{"compound": "amorphous Al2O3 with 7.2 OH/nm²", "system": "full inhibitor layer of trimethylamine (bound by NMe3 → NMe3*), in-plane cell area 1.11 nm², areal density of 0.9 molecules/nm²", "method": "r²SCAN+rVV10", "remark": "another form might fill its gaps; one patch of a glass that a learned potential made; the slab has a lower form; this layer may not form", "fraction of the surface covered by the molecules' van der Waals spheres": 0.26, "diameter of the widest opening [Å]": 8.5, "mean height of the molecules' top atoms above the surface [Å]": 2.6}
{"compound": "alpha-quartz SiO2", "system": "Na incorporated on the Si sublattice (Na_{Si}), each chemical potential set to the energy per atom of the pure element", "method": "HSE06", "remark": "not checked against measurements", "formation energy with Fermi level in mid gap [eV]": 10.61, "most stable charge with Fermi level in mid gap [e]": -1, "formation energy with Fermi level at valence band top (charge +1) [eV]": 8.67, "formation energy with Fermi level at valence band top (charge -1) [eV]": 14.52, "formation energy with Fermi level at valence band top (charge -3) [eV]": 23.75}
{"compound": "Be", "space_group": "P63/mmc", "system": "(10-11) CTB", "method": "r2SCAN", "remark": "rough", "expansion normal to the fault [Å]": 0.06}
{"compound": "Ru(tmm)(CO)2 adsorbed on Ru(10-15)", "system": "tmm: trimethylenemethane", "method": "rev-vdW-DF2", "remark": "this method missed its lab check", "formation energy (against Ru(s), CH4(g), H2O(g) and H2(g)) [eV]": 3.91}
{"compound": "gas-phase dissociation Te(NHMe)2⁻ → Te(NHMe) + NHMe⁻", "method": "ωB97M-V//ωB97X-D3(BJ)", "remark": "not checked against measurements", "dissociation energy at 0 K [eV]": 1.81}
{"compound": "cleavage of bromine from surface-bound WBr3, with WBr2 and Br both staying adsorbed, on tetragonal WSi2(112) terminated by silicon", "method": "RPBE//rev-vdW-DF2", "activation barrier from the adsorbed reactant [eV]": 0.15}
{"compound": "non-crystalline In–Ga–Zn oxide with [In]:[Ga]:[Zn] = 2:1:2", "system": "O atom (bonded to 3 In and 1 Zn; 2.26 Å from the defect) at an O vacancy holding one H (charge -1; as H on metal; the missing O was bonded to 3 In and 1 Ga; nearest metals Ga at 1.6 Å, In at 2.2 Å, In at 2.4 Å, In at 2.5 Å and Ga at 3.4 Å)", "method": "HSE06 on r²SCAN geometries", "remark": "such values missed their lab check; a learned potential made the glass; it may ionize in a larger cell; metals trap two of the electrons, and in HSE06 such forms are almost never as stable as charge +1; includes a lasting rearrangement of the glass", "quadrupole coupling C_Q of ¹⁷O [MHz]": 3.28}
{"compound": "wurtzite ZnO", "space_group": "P63mc", "system": "N on O's site, net spin 2 μB at charge +1 and 1 μB at charge 0", "method": "r2SCAN", "remark": "one charge is never the lowest (negative U); one charge would lose its carrier to a band; such barriers missed their lab check, and real ones can be far lower", "classical capture barrier from the configuration-coordinate curves (hole capture at charge 0) [eV]": 0.13}
{"compound": "an antiparallel bilayer of PtSe2 on GaSe midway between AbbA BaC and AbbA CbA stacking", "system": "sites lettered from the bottom, anions in capitals, strained to a common lattice", "method": "rev-vdW-DF2", "remark": "not checked against measurements; sensitive to the choice of valence shells", "energy relative to AbbA BaC stacking [meV per unit cell]": 13.44, "interlayer spacing between the facing atomic planes [Å]": 3.200}
{"compound": "non-crystalline In–Ga–Zn oxide with [In]:[Ga]:[Zn] = 2:2:1", "system": "O atom (bonded to 1 In and 2 Ga at 1.83 to 2.06 Å), defect-free, melt-quenched sample 4", "method": "r2SCAN", "remark": "such values missed their lab check; a learned potential made the glass", "quadrupole coupling C_Q of ¹⁷O [MHz]": 5.41, "field-gradient asymmetry η": 0.43}
{"compound": "InGaZnO4", "space_group": "P2/m", "system": "Ag incorporated on the Ga sublattice (Ag_{Ga}), cation-ordered structure, total magnetic moment 0 μB for q = 0 and 1 μB for q = -1", "method": "DD-r²SCAN + one-dimensional multiphonon theory with HSE06 coupling", "remark": "other routes probably dominate; such values missed their lab check badly, and real capture can be far faster", "direct multiphonon capture cross-section at 300 K (hole capture at charge -1) [cm²]": 1.4e-19}
{"compound": "gaseous Ti(OEt)4", "system": "name: tetraethoxotitanium", "method": "ωB97M-V//ωB97X-D3(BJ)", "O 2p share of the orbital emptied by vertical ionization [%]": 76, "H 1s share of the orbital emptied by vertical ionization [%]": 11, "C 2p share of the orbital emptied by vertical ionization [%]": 10, "root-mean-square radius of the orbital emptied by vertical ionization [Å]": 2.3}
{"compound": "F on O's site in amorphous In-Ga oxide (In:Ga = 1:1)", "system": "at an O site originally bonded to Ga at 1.84 Å, Ga at 1.86 Å, In at 2.08 Å", "method": "HSE06 (relaxed in HSE06)", "remark": "a learned potential made the glass; not checked against measurements; one site in one model", "reaction energy of filling the O vacancy (negative if favourable) (from ½F2, charge 0 when empty and +1 when filled, Fermi level at the conduction band minimum) [eV]": -4.39, "reaction energy of filling the O vacancy (negative if favourable) (from ½F2, charge +2 when empty and +1 when filled, Fermi level at the conduction band minimum) [eV]": -3.68}
{"compound": "surface reaction ScHBr2_ads → ScBr2_ads + H_ads on Al3Sc(111), Al/Sc termination", "method": "harmonic transition-state theory on optB88-vdW//rev-vdW-DF2", "remark": "the same calculation in rev-vdW-DF2 missed its lab check on barriers", "log10 of the forward rate constant in s⁻¹ (200 °C)": 11.1, "log10 of the forward rate constant in s⁻¹ (300 °C)": 11.4, "log10 of the forward rate constant in s⁻¹ (400 °C)": 11.7, "log10 of the backward rate constant in s⁻¹ (300 °C, per site at unit coverages)": 10.9}
{"compound": "the gas-phase dissociative electron attachment e⁻ + ZrF2(NH2) → ZrF(NH2)⁻ + F", "method": "ωB97M-V//ωB97X-D3(BJ)", "remark": "not checked against measurements", "thermochemical threshold energy at 0 K [eV]": 6.22}
{"compound": "reaction Ir(MeCp)(cod)* → Ir(cyclo[CCH2CH2CHCHCH2CH2CH])(MeCp)* + H* on Ir(111) precovered with 5.6 NH per nm²", "system": "1.61 nm² cell, cod: 1,5-cyclooctadiene", "method": "rev-vdW-DF2", "remark": "the layer has a lower arrangement that the search missed; the search may have missed a lower arrangement of the layer", "C-H distance in the transition state (breaking bond) [Å]": 1.72, "magnitude of the transition state's imaginary frequency (rigid slab) [cm-1]": 704, "net Bader charge on the adsorbate in the transition state [e]": -0.03, "zero-point correction to the forward barrier [eV]": -0.21}
{"compound": "reaction Co(EtCp)2(g) + Al(C2H5)3(g) → CoAl(s) + 2 cyclo[C(CHCH3)CHCHCHCH](g) + 2 C2H4(g) + C2H6(g) + 3/2 H2(g)", "method": "r²SCAN+rVV10//rev-vdW-DF2", "remark": "this method missed its lab check, putting depositions too far uphill", "electronic reaction energy [eV]": 2.46, "reaction free energy with each gas at 1 bar (200 °C) [eV]": -0.91, "reaction free energy with each gas at 1 bar (300 °C) [eV]": -1.52, "reaction free energy with each gas at 1 bar (400 °C) [eV]": -2.11}
{"compound": "amorphous Si3N4 substrate covered with NH2 at 4.3 per nm² and NH at 4.3 per nm²", "system": "etch step (*N)2SiF2 + HF(g) → (*N)SiF3 + *NH (HF breaking the Si-N back bond, with a neighbouring group of the surface as the proton's relay; once the site has reacted with 1 HF; the site also has a dative bond to *NH), at the Si that starts bonded to F at 1.64, F at 1.68, N at 1.86, N at 1.96 and N at 1.97 Å, whose 1.86 Å bond breaks, 1.16 nm² cell", "method": "r²SCAN+rVV10", "remark": "not checked against measurements; its edge-sharing tetrahedra may be unusually reactive; one patch of a glass that a learned potential made; one site of one small amorphous model; other bonds change too; the surface is metastable, as it has a lower form", "reaction energy (from the separated reactants to the product) [eV]": -4.03}
{"compound": "Hf-substituted anatase TiO2 (4 Hf on Ti sites per 8 formula units)", "system": "one quasi-random structure, cell and atomic positions fully optimized", "method": "r²SCAN+rVV10", "remark": "this method missed its lab check; these methods wrongly put other TiO2 phases below rutile", "energy relative to the rutile phase [meV per formula unit]": 5.3}
{"compound": "wurtzite GaN", "space_group": "P63mc", "system": "Mg on Ga's site next to a vacancy of N, charge +2", "method": "r2SCAN", "remark": "such values missed their lab check, which had only other elements", "initial-state Ga 2p binding-energy shift from the perfect crystal (mean over 2 atoms 2.9 Å from the defect's centre) [eV]": 1.79, "initial-state Ga 2p binding-energy shift from the perfect crystal (one atom 3.0 Å from the defect's centre) [eV]": 1.68, "initial-state Ga 2p binding-energy shift from the perfect crystal (mean over 2 atoms 3.3 Å from the defect's centre) [eV]": 0.46, "initial-state Ga 2p binding-energy shift from the perfect crystal (mean over 2 atoms 3.7 Å from the defect's centre) [eV]": 0.41, "initial-state Ga 2p binding-energy shift from the perfect crystal (mean over 2 atoms 3.9 Å from the defect's centre) [eV]": 0.42}
{"compound": "[Y(C3H2O4)(H2O)5]+ in aqueous media", "system": "capped trigonal prismatic, singlet, ligand bound by 2 carboxyl O; ligand, in any protonation state: malonate", "method": "ωB97M-V/SMD//B3LYP-D4 with 12 explicit outer waters", "total intrinsic atomic orbital charge on the outer waters [e]": 0.32}
{"compound": "m-ZrO2", "system": "La–H defect pair (La_{Zr}–H_{i}), charge 0, C1 symmetry, local vibrational mode: the 2nd highest of 2, a bend or wag of H across its bond to O", "method": "r2SCAN", "remark": "the structure may be metastable in r2SCAN", "share of the mode's kinetic energy (on the defect's H)": 0.95, "share of the mode's kinetic energy (on an O 0.98 Å from the defect's H)": 0.02}
{"compound": "octafluorocyclobutane adsorbed on bare Pt(111)", "system": "molecularly adsorbed at 0.94 per nm²", "method": "rev-vdW-DF2", "remark": "the same calculation in r2SCAN+rVV10 missed its lab check", "adsorption energy (negative if bound) [eV]": -0.30}
{"compound": "a-SiCN:H (39 at.% H, Si36N22C28H54)", "system": "reaction Si-H + H2S → Si-SH + H2 of one molecule with one Si-H bond, at one 1.5 Å Si–H bond selected for a low transition-state energy, attacked Si coordinated by 2 H, 1 N and 1 C, leaving H by 1 Si", "method": "rev-vdW-DF2 on r²SCAN+rVV10 geometries", "remark": "barely checked against measurements; the glass is a bond-switching model; probably about 0.2 eV too low, to judge by coupled cluster on molecules", "transition-state energy (relative to the free gas and the empty glass) [eV]": 1.31, "activation barrier (from the molecule's lowest state beside the bond) [eV]": 1.74}
{"compound": "coherently strained Mo on Pd(110)", "method": "r²SCAN+rVV10", "remark": "this method missed its lab check on wetting; the slab's magnetism may be an artefact", "energy per atom to add monolayer 3 from the unstrained bulk metal [eV]": 0.44}
{"compound": "interstitial O in amorphous Ga-Zn oxide (Ga:Zn = 1:1)", "system": "at a site where it rests at charge 0 as a peroxide ion, with O bonded to Zn at 1.99 Å, Ga at 2.01 Å, and O bonded to Ga at 1.89 Å", "method": "HSE06 (relaxed in HSE06)", "remark": "a learned potential made the glass; not checked against measurements, and a related check on crystals missed; the RPA puts such levels lower in energy; one site in one model; includes a lasting rearrangement of the glass", "transition level below conduction band (0/-2) [eV]": 1.36}
{"compound": "gas-phase dissociative ionization e⁻ + Ru(acac)(CO)2 → Ru(acac)(CO)⁺ + CO + 2 e⁻", "system": "acac: acetylacetonato", "method": "B2GP-PLYP-D3(BJ)//ωB97X-D3(BJ)", "remark": "not checked against measurements", "thermochemical threshold energy at 0 K [eV]": 9.74}
{"compound": "non-crystalline In–Ga–Zn oxide with [In]:[Ga]:[Zn] = 2:1:1", "system": "O atom (bonded to 2 In and 2 Zn at 2.08 to 2.22 Å), defect-free, melt-quenched sample 2", "method": "LAK on r²SCAN geometries", "remark": "such values missed their lab check; a learned potential made the glass", "quadrupole coupling C_Q of ¹⁷O [MHz]": 1.91}
{"compound": "amorphous ternary oxide containing gallium and zinc in a mole ratio of 5 to 1", "system": "Zn atom (neighbours O at 1.88, 1.92, 1.97 and 2.00 Å; nearest metal Ga at 3.00 Å; 2.52 Å from the defect) at interstitial H (charge +1; as a hydroxyl; nearest metals Ga at 2.5 Å, Ga at 2.5 Å, Zn at 2.5 Å, Zn at 2.5 Å and Ga at 2.6 Å)", "method": "HSE06 ΔSCF on r²SCAN geometries", "remark": "not checked against measurements; a learned potential made the glass; includes a lasting rearrangement of the glass; without the cell's charged background, about 0.2 eV higher per unit of positive charge", "core-level Zn 2p binding-energy shift (relative to its element's mean in the defect-free film) [eV]": -0.56}
{"compound": "gaseous Ga(NCO)⁺", "system": "doublet, cation of: (isocyanato)gallium", "method": "ωB97X-D3(BJ)", "zero-point energy [eV]": 0.347}
{"compound": "gas-phase reaction SiCl3(CH2CH2CH3) + Si(NH2)(OSiH3)3 → Si(OSiH3)3(NHSiCl2(CH2CH2CH3)) + HCl", "system": "second reactant: a molecular model of an amino group on oxide; surface modeled: silicon oxynitride", "method": "ωB97X-D3(BJ)", "reaction entropy at 298 K and 1 bar [J/(mol K)]": -63.3, "zero-point contribution to the reaction enthalpy [kJ/mol]": -8.5}
{"compound": "surface-fluorinated monoclinic HfO2(-111) (F coverage: 18.3 atoms/nm²)", "system": "reaction Hf* + 4 F* + 3 H(Me2amd)(g) → Hf vacancy + HfF(Me2amd)3(g) + 3 HF(g) (Me2amd = N,N'-dimethylacetamidinate) at a top Hf atom (originally bonded to already come out onto the surface, 6.3 Å from its site, and has 6 F), 1.31 nm² cell of a rebuilt version of the surface", "method": "r²SCAN+rVV10", "remark": "this method missed its lab check on which materials etch; the surface has many rebuilt forms, and lower ones may exist; the surface is metastable, as it has a lower form", "overall reaction energy per atom removed [eV]": 4.10}